BEEF-vdW run on YPo [Fm-3m], Bi substituting for Po, 12.5% Bi finished: D(E) averaged from about 0.4 eV below to about 0.4 eV above EF = 0.662 states/eV per atom
LAK run on B20 NiSi finished: D(E) averaged from about 0.4 eV below to about 0.4 eV above EF = 0.326 states/eV per atom
r2SCAN run on gray tin (Sn), Na_Sn, 1-in-32 replacement finished: D(E) averaged from about 0.4 eV below to about 0.4 eV above EF = 0.221 states/eV per atom
HSE12s run on La3Ir7Pt2 [#12] finished: D(E) averaged from about 0.4 eV below to about 0.4 eV above EF = 0.572 states/eV per atom